First-principles data

Task: estimate the harmonic transition-state theory on rev-vdW-DF2 result for the reaction HBr* → Br* + H* on Hf/N-terminated HfN(100) (remark: this method missed its lab check on barriers; probably too high; no saddle, as the path falls straight to the products; a reactant or product has no intact minimum).
Answer: log10 of the backward rate constant in s⁻¹ (300 °C, per site at unit coverages) -7.1

Q: What does HSE06-D3(BJ)//r²SCAN+rVV10 give for a neutral As atom on N's site in clean AlN(0001)-2×2 with Al adatoms (1.00 nm² cell) (remark: r2SCAN+rVV10 missed its lab check; includes a rearrangement of the surface)?
A: The segregation energy from the sixth atomic layer to the second atomic layer (negative if favourable) is -2.69 eV and the segregation energy from the sixth atomic layer to the fourth atomic layer (negative if favourable) is -0.73 eV.

Q: What does PBEsol in Quantum ESPRESSO on r²SCAN+rVV10 geometries give for the short-circuited NiSi₂/o-HfO₂/NiSi₂ heterostructure (polar Pca2_1 phase, Ni-terminated electrodes, all layers (001)-oriented) (8 cation planes thick, fluorite-type NiSi2 strained to fit the film, abrupt single-domain model, polarization counted from cubic fluorite) (remark: not checked against measurements; the electrode is strained by up to 6.7%)?
A: The out-of-plane electric field in the film (negative if it opposes the polarization) is 3.1 MV/cm.

Task: estimate the rev-vdW-DF2 on r²SCAN+rVV10 geometries result for one N2 molecule in GeO₂ glass (at one cell's bottleneck, in a ring of 8 Ge and 8 O atoms, centred 2.1 Å from the nearest atom of the undisturbed glass, closest contact N to O 2.56 Å) (remark: not checked against measurements; a learned potential made the glass; the top is approximate, as no saddle converged).
Answer: barrier to permeation (highest point of the easiest path through the glass, relative to the free gas) 0.78 eV and barrier to diffusion (highest point of the easiest path through the glass, relative to the lowest site) 1.05 eV

Q: What does harmonic transition-state theory on r²SCAN+rVV10//rev-vdW-DF2 give for the surface step SiH₄* + Cl* → SiH₃* + HCl* on the Si-terminated TaSi₂(101̄2) surface carrying 9.2 preadsorbed Cl per nm² (1.53 nm² cell) (remark: the same calculation in rev-vdW-DF2 missed its lab check on clean surfaces' barriers; the surface itself rearranges; an adsorbed state may be short-lived; the layer rearranges into a higher form than its reference, and a lower one may exist; the layer has a lower arrangement that the search missed; the barrier may be too high, as the path starts above the reactants' lowest state; may include a further rebuilding of the surface; the layer is metastable; only an estimate, as no saddle converged)?
A: The log10 of the forward rate constant in s⁻¹ (200 °C, per site at unit coverages) is -27.0, the log10 of the forward rate constant in s⁻¹ (300 °C, per site at unit coverages) is -20.6 and the log10 of the forward rate constant in s⁻¹ (400 °C, per site at unit coverages) is -16.0.

Q: What does BEEF-vdW on rev-vdW-DF2 geometries give for an ordered monolayer of the thiol C7H8S (R-SH → RS* + ½ H2, R = benzyl) on bare Rh(111) (4.02 molecules per nm², 2 per cell) (remark: this kind of calculation missed its lab check; such changes were mostly too negative)?
A: The change in work function on coating is -1.39 eV.

Q: What does DD-PBE0 on HSE06 geometries give for the Ga_Si-Niᵢ associate in diamond cubic Si (charge 0, spin 1/2, about Cs symmetry, nucleus: Si with 4 Si at 2.36 Å, 5.88 Å from the atom with the most spin, mean of 2 alike) (remark: the isotropic part lacks core polarization)?
A: The isotropic ²⁹Si hyperfine coupling a is -9.18 MHz and the axial ²⁹Si hyperfine coupling b (A∥ = a + 2b) is -2.57 MHz.

Task: estimate the r²SCAN+rVV10 result for the etch step (*Si)SiCl3 + *Ge-Cl → *Si-*Ge + SiCl4(g), where the two that stay were already bonded before the step (SiCl4 leaving, with a neighbour's Cl; once the site has reacted with 2 HCl) on Cl-covered Si₀.₅Ge₀.₅(100) surface (2×1, 1 Cl on each dimer atom) (at the Si that starts bonded to Cl at 2.04, Cl at 2.04, Cl at 2.04 and Si at 2.38 Å, whose 2.38 Å bond breaks, 1.22 nm² cell) (remark: includes the strain of a crowded layer; one random arrangement of the alloy).
Answer: zero-point correction to the activation barrier -0.03 eV

Q: What does harmonic transition-state theory on optB88-vdW//rev-vdW-DF2 give for the reaction Co(acac)2* → Co(acac)* + acac* on Si-terminated CoSi2(111) precovered with 6.1 Co per nm² (1.49 nm² cell, acac: acetylacetonate) (remark: the same calculation in rev-vdW-DF2 missed its lab check on clean surfaces' barriers; the barrier may be too high, as the path starts above the reactants' lowest state; may be too fast, as any rise to the separated fragments isn't counted)?
A: The log10 of the forward rate constant in s⁻¹ (200 °C) is 5.1, the log10 of the forward rate constant in s⁻¹ (300 °C) is 6.7, the log10 of the forward rate constant in s⁻¹ (400 °C) is 7.9 and the log10 of the reaction probability per collision from the gas (300 °C) is 0.0.

Task: estimate the DD-PBE0 on HSE06 geometries result for the S_O-V_O associate in wurtzite ZnO in P6₃mc, no. 186 (charge +1, spin 1/2, about Cs symmetry, nucleus: Zn with 3 O at 1.91 to 1.94 Å, 3.51 Å from the atom with the most spin) (remark: this charge is never the stable one).
Answer: quadrupole coupling eQVzz/h of ⁶⁷Zn 53.0 MHz and net spin on the atom (in its Voronoi cell) 0.075 electrons

Q: What does LAK on r²SCAN geometries give for an H atom (of a hydroxyl; nearest O at 1.000 and 1.56 Å; its O has In at 2.14 Å (which has 5 O), In at 2.15 Å (6 O)) at interstitial H (charge -1; as a hydroxyl; nearest metals In at 2.6 Å, In at 2.7 Å, In at 2.7 Å, In at 3.0 Å and In at 3.1 Å) in a-InZnO (In:Zn = 5:1) (remark: such values missed their lab check, which had only other elements; a learned potential made the glass; it may ionize in a larger cell; metals trap two of the electrons, and in HSE06 such forms are almost never as stable as charge +1; includes a lasting rearrangement of the glass)?
A: The quadrupole coupling C_Q of ²H is 0.185 MHz and the field-gradient asymmetry η is 0.09.

Task: estimate the DD-RSH-CAM result for the point defect Er_Al in MgAl₂O₄ spinel (remark: a charge may not be stable; the host's gap may be too wide; 4f levels left out).
Answer: transition level above valence band (-1/-2) 9.13 eV and transition level below conduction band (-1/-2) 0.11 eV

Q: What does optB88-vdW//rev-vdW-DF2 give for SiHCl₃* → SiCl₃* + H* on Si-terminated Mo₃Si(110) with 8.9 Si/nm² preadsorbed (1.35 nm² cell) (remark: the same calculation in rev-vdW-DF2 missed its lab check on clean surfaces' barriers; it binds differently on the clean surface; the clean surface's value is doubtful)?
A: The energy of the transition state less that on the clean surface, both relative to the gas is 0.45 eV.

Task: estimate the r²SCAN-D4//ωB97X-D3(BJ) result for the insertion channel of the gas-phase SiHCl + WOF₄ reaction leading to WO(SiHClF)F₃ (remark: the same calculation in ωB97M-V missed its lab check on transition metals' reaction enthalpies).
Answer: reaction enthalpy at 298 K -199.5 kJ/mol

Q: What does vdW-DF2 give for O2 adsorbed on bare TiC(100) (coverage 0.82 per nm², intact) (remark: at best metastable, as a reacted form is lower in r2SCAN+rVV10)?
A: The shortest bond from adsorbate O to surface Ti is 1.96 Å.

Task: estimate the rev-vdW-DF2 result for a bilayer of ZrSSe (Se-Zr-S from the bottom) on SnS₂ in AbC AcB stacking (sites lettered from the bottom, anions in capitals, strained to a common lattice) (remark: not checked against measurements).
Answer: valence band maximum relative to the vacuum above -5.943 eV and conduction band minimum relative to the vacuum above -5.455 eV